Nb2MoIrO8 (Imm2) / HSE / largest local magnetic moment (spin contribution) 0.892 Bohr magnetons
CoPd2IrGe8 (C2), at 3 GPa / r²SCAN / first-shell Ir bond distance (max.) 2.736 angstrom / (V − V0)/V0 -2.101 %
Y2GaAl4Si (Amm2), +1.5% biaxial strain in the (001) plane / GGA-PBEsol / theoretical band gap 0.00 eV
CoNi2Ga (P4/mmm), -3% biaxial strain in the (001) plane / HSE / volume per atom 11.5 Å^3/atom
C14H12F12I2N2 (P-1) / rVV10 (remark: doubtful) / hole conductivity effective mass (directional harmonic mean) 4.771 m₀
ordered Hg0.6Zn0.4Se (R3m) / HSE / theoretical smallest direct gap 0.372 eV
D019 Fe3Ga, +3% biaxial strain in the (0001) plane, other dimensions held / AM05 / DOS near EF (about ±0.2 eV) 0.578 states/eV per atom / spin polarization ratio near the Fermi energy -42.23 % / largest local magnetic moment (spin contribution) 2.274 Bohr magnetons [experiment: unstrained Fe3Ga (Fm-3m): ordered moment = 1.5 μB (for Fe, 298 K, site A)]
AuGaSSe (P3m1), on the lattice of InGaSSe / r2SCAN+D3(BJ) / DOS near EF (about ±0.2 eV) 0.606 states/eV per atom / mean Fermi velocity ⟨vF⟩ 4.481 10⁵ m/s